* 4-layer stack of H-MoTe2 in AbA BcB AbA BcB stacking, sites lettered from the bottom, anions in capitals: rev-vdW-DF2 (remark: not checked against measurements) change in average atomic-site electrostatic potential from layer 1 to layer 2 (numbered from the bottom up) -43.3 mV, change in average atomic-site electrostatic potential from layer 2 to layer 3 (numbered from the bottom up) 51.0 mV, change in average atomic-site electrostatic potential from layer 3 to layer 4 (numbered from the bottom up) -62.6 mV
* β-Ga2O3, phosphorus replacing oxygen (P(O)), charge +2, spin 1/2, on the O site with 3 Ga at a mean 1.91 Å, about C1 symmetry, nucleus: P with 1 O at 1.64 Å and 2 Ga at 2.24 to 2.38 Å, part of the defect and with the most spin: HSE06 hybrid DFT (remark: this charge is never the stable one; the isotropic part lacks core polarization) isotropic hfcc a(³¹P) 177 MHz, anisotropic part of the ³¹P hyperfine tensor, (A∥ − a_iso)/2 245 MHz
* gaseous BHMe2, name: dimethylborane: ωB97M-V without VV10//ωB97X-D3(BJ) magnitude of the dipole moment 0.42 D
* monoclinic HfO2 [P21/c], C on O's site next to F on O's site, charge 0, spin 1/2, on the O site with 4 Hf at a mean 2.20 Å and the O site with 3 Hf at a mean 2.08 Å, about C1 symmetry, nucleus: O with 4 Hf at 2.13 to 2.27 Å, 2.75 Å from the atom with the most spin: r2SCAN on HSE06 geometries (remark: this charge is never the stable one; the sign means little, as η is near 1) electric quadrupole interaction constant eQV_zz/h of O-17 -0.62 MHz
* Ta at the bcc Mo Σ5(001) twist boundary, substituting for Mo, 2.01 solute atoms per nm²: PBEsol + Landauer transport (remark: the same calculation in r2SCAN missed its lab check on pure metals' clean boundaries; may not be converged) solute-induced increase in specific grain boundary resistance 0.040 fΩ m², resistance-area product 1.11 fΩ m², average probability of electron reflection 58.6 %, Landauer conductance per unit area 0.5269 ×10¹⁵ S/m²
* monoclinic ZrO2(-111), hydroxylated (4.5 bridging OH per nm²), reaction O-[C3H9Si]* + MoO2Cl2 → O-MoO2Cl* + [C3H9Si]Cl at a full inhibitor layer of (dimethylamino)trimethylsilane (bound by SiMe3(NMe2) + H* → SiC3H9* + C2H7N; 3.0 per nm²), 1.33 nm² cell, gas at 10 Pa: transition-state theory on rev-vdW-DF2//r2SCAN+rVV10 (remark: not checked against measurements; from a constrained structure, not a true saddle; the top may be a constrained point on the way into the layer; with estimated vibrations) common logarithm of the net per-site reaction rate in s⁻¹ at 250 °C, competition from other reactions ignored -10.7, common logarithm of the net per-site reaction rate in s⁻¹ at 400 °C, competition from other reactions ignored -8.7, common logarithm of the net per-site reaction rate in s⁻¹ at 550 °C, competition from other reactions ignored -7.3
* amorphous SiO2 with 4.1 F per nm², etch step (*O)2SiF2 + HCl(g) → (*O)SiClF2 + *OH (HCl breaking the Si-O back bond), at the Si that starts bonded to F at 1.56, F at 1.58, O at 1.60 and O at 1.61 Å, whose 1.61 Å bond breaks, 1.45 nm² cell: transition-state theory on rev-vdW-DF2//r2SCAN+rVV10 (remark: r2SCAN+rVV10 missed its lab check on barriers; one patch of a glass that a learned potential made; one site of one small amorphous model; the surface is metastable, as it has a lower form) decadic logarithm of the barrier-crossing frequency per vacant site in s⁻¹ from the gas at 1 Torr and 25 °C -17.4, decadic logarithm of the barrier-crossing frequency per vacant site in s⁻¹ from the gas at 1 Torr and 250 °C -9.0, decadic logarithm of the barrier-crossing frequency per vacant site in s⁻¹ from the gas at 1 Torr and 600 °C -4.4, log10(k/s⁻¹) for barrier crossing from the adsorbed state at 25 °C -12.4, log10(k/s⁻¹) for barrier crossing from the adsorbed state at 250 °C -2.4, log10(k/s⁻¹) for barrier crossing from the adsorbed state at 600 °C 2.8
* NbNiB2 [Pnma], r2SCAN structure, axes b < a < c: r2SCAN with spin–orbit coupling + Boltzmann transport with a constant mean free path (remark: the same calculation in r2SCAN missed its lab check; so anisotropic that a polycrystal's value can lie far from the mean) ordinary low-field Hall coefficient RH for B ∥ a at 295 K (negative for electrons) -9.64 ×10⁻¹⁰ m³/C, weak-field ordinary Hall coefficient at 295 K with the magnetic field along the b axis 4.34 ×10⁻¹⁰ m³/C, ordinary Hall coefficient R0 in the low-field limit (T = 295 K, H ∥ c, negative for electrons) 0.755 ×10⁻¹⁰ m³/C, orientation-averaged normal Hall coefficient at 295 K (low field, negative for n-type conduction) -1.52 ×10⁻¹⁰ m³/C
* rearranged form of amorphous Al2O3 with F, after adsorbing 3.6 HF per nm², removal of one surface atom as H2O(g), 1.11 nm² cell: RPBE//r2SCAN+rVV10 (remark: not checked against measurements; a rebuilt layer, which a real surface needn't reach; an upper bound; one patch of a glass that a learned potential made) E_rem, lowest value among the sites found, any ligands sourced from the surface 0.89 eV
* CHBr2 + Br⁻ channel of DEA to gaseous CHBr3: ωB97M-V//ωB97X-D3(BJ) (remark: not checked against measurements) Eth (thermochemical, 0 K) -0.74 eV
* CH3C(C)CH3* dissociation to CH3C(C)CH2* + H* at the (111) surface of iridium: optB88-vdW//rev-vdW-DF2 (remark: not checked against measurements) reaction energy for separately adsorbed reactants and products 0.05 eV
* perovskite-structured LaAlO3, (110) film at +2% biaxial strain, space group C2/c, pseudocubic axes a ≤ b: DFT (PBEsol) (remark: the same calculation in PBEsol on the r2SCAN+rVV10 structure missed its lab check) optical dielectric constant ε_opt (E ∥ a) 4.73, b-axis optical permittivity 4.73, electronic (ion-clamped) permittivity along c 4.81
* pair of neutral Ge and Sr atoms in vacuum, lowest electronic state found, relative to the separate atoms: scalar-relativistic PBE0 (remark: not checked against measurements) energy relative to the separated atoms at R = 0.7 Å 601.6 eV, energy relative to the separated atoms at R = 0.8 Å 358.4 eV, energy relative to the separated atoms at R = 0.9 Å 226.4 eV, energy relative to the separated atoms at R = 1 Å 148.5 eV, energy relative to the separated atoms at R = 1.1 Å 99.08 eV, energy relative to the separated atoms at R = 1.2 Å 66.51 eV
* InGaZnO4 [P2/m], hafnium–vacancy defect pair (Hf(In)–v(O)), with its cations ordered, on the In site with 6 O neighbours at a mean 2.19 Å and the O site with 1 Ga + 3 In neighbours at a mean 2.15 Å, net spin 0 μB at charge +3 and 1 μB at charge +2: DD-r2SCAN (remark: one charge is never the lowest (negative U); the pair isn't bound at some charges; such values missed their lab check) Franck–Condon shift dFC in charge state +3, from the geometry of charge state +2 1.17 eV, electron–phonon coupling strength (Huang–Rhys factor) in charge state +3, from the geometry of charge state +2 48, 1D effective phonon energy ħΩ, charge +3, +3/+2 CCD 21 meV, 1D effective phonon energy ħΩ, charge +2, +3/+2 CCD 20 meV, FWHM at 0 K of the luminescence from hole capture by a centre of charge +2 0.46 eV
* vapor-phase conversion of NbCl5 and Si2H6 into NbHCl4 and SiH3SiH2Cl by exchange of ligands: CCSD(T)//ωB97X-D3(BJ) (remark: not checked against measurements; its basis overbinds saddles with such heavy atoms, so the barrier is probably too low) Δ‡H at 298 K (singlet PES, referenced to separated reactants) 69.9 kJ mol⁻¹
* amorphous In-Ga-Zn oxide (In:Ga:Zn = 4:2:3), In atom (bonded to 5 O; 4.00 Å from the defect) at an O vacancy (charge 0; the missing O was bonded to 1 In, 1 Ga and 2 Zn; nearest metals Ga at 1.7 Å, Zn at 1.9 Å, Zn at 2.0 Å, In at 2.9 Å and Ga at 3.2 Å): LAK on r2SCAN geometries (remark: such values missed their lab check, which had only other elements; a learned potential made the glass) indium-115 quadrupolar coupling C_Q -188 MHz
* substitutional Al on the Ru site at the Σ5(210)[001] symmetric tilt grain boundary of CsCl-type RuAl, 0.84 solute atoms per nm²: DFT (PBEsol) (remark: not checked against measurements) segregation energy at the most favorable site relative to the corresponding bulk RuAl site, negative if segregating -1.67 eV
* a shorted capacitor of polar (Pca21) Hf0.5Zr0.5O2 (001) between Al(110) electrodes, 8 cation planes thick, ordered alloy, fcc Al strained to fit the film, abrupt single-domain model, polarization counted from cubic fluorite: r2SCAN+rVV10 (remark: this method missed its lab check; the electrode is strained by up to 6.9%; an electrode reconstructed; includes any change in the interface's bonding) change in electron Schottky barrier height on polarization reversal (P away from minus toward the electrode) -0.30 eV, electron barrier change ΔΦn upon switching, scaled to the thick-film limit (polarization away from the electrode minus toward it) -0.28 eV, effective screening length λ_eff -0.023 Å
* clean Si0.5Ge0.5(001)-2×1, band of the Si-H stretch of SiH bonded to two Ge and Si (one mode per cell) at the reacting site after the step GeH4(g) → GeH3* + H* (at the two atoms of one dimer (bare Si and bare Si)), 2.5 nm² cell: r2SCAN+rVV10 (remark: the product may have lower forms) harm. freq. 2156 cm⁻¹, anharmonic wavenumber ν̃_anh (Morse approximation) 2075 cm⁻¹, harmonic frequency of the deuterated isotopologue (D replacing H) 1551 cm⁻¹
* 4H-SiC, carbon–fluorine defect pair (C(i)–F(i)), 4H polytype, charge -2, spin 1/2, about Cs symmetry, nucleus: Si with 4 C at 1.84 to 1.89 Å, 4.39 Å from the atom with the most spin, mean of 2 alike: HSE06 hybrid DFT ∫(ρ↑ − ρ↓) dV over the atom's Voronoi cell 0.014 electrons, site-projected net spin of s character (PAW sphere) 0.003 electrons, l = 1 component of the spin population in the atom's PAW sphere 0.005 electrons, d contribution to the site's PAW-sphere spin magnetisation 0.001 electrons
* electron-induced dipolar dissociation of gaseous GaO(OH) into GaO⁺ and OH⁻: r2SCAN-D4//ωB97X-D3(BJ) (remark: not checked against measurements) Eth (thermochemical, 0 K) 11.99 eV
* F-43m 3C-SiC with Sb impurities filling 3.12% of the C sites (N_Sb = 1.5×10²¹ cm⁻³), periodic array of neutral dopants, at the undoped r2SCAN lattice, no spin-orbit coupling: TASK on r2SCAN geometries (remark: not checked against measurements) computed bandgap of the undoped material 1.990 eV
* reaction Al(CH3CH(CH2)CH3)(acac)* → Al(CH3CH(CH2)CH3)* + acac* on Al-terminated θ-CuAl2(001), acac: acetylacetonate: harmonic transition-state theory on r2SCAN+rVV10//rev-vdW-DF2 (remark: the same calculation in rev-vdW-DF2 missed its lab check on barriers; DFT didn't follow the whole path) log10(k1/s⁻¹), forward step, T = 200 °C 3.1, log10(k1/s⁻¹), forward step, T = 300 °C 4.9, log10(k1/s⁻¹), forward step, T = 400 °C 6.1
* zero-bias junction of w-GaN(0001) with Si-terminated CoSi2(111) on both sides, 8 cation planes thick, fluorite-type CoSi2 strained to fit the film, abrupt single-domain model: PBEsol with a finer k-mesh on r2SCAN+rVV10 geometries (remark: the same calculation in r2SCAN+rVV10 missed its lab check; an electrode reconstructed; a band edge is near the Fermi level in r2SCAN+rVV10, so carriers may spill into the film; includes any change in the interface's bonding) change in electron Schottky barrier height on polarization reversal (P away from minus toward the electrode) -0.84 eV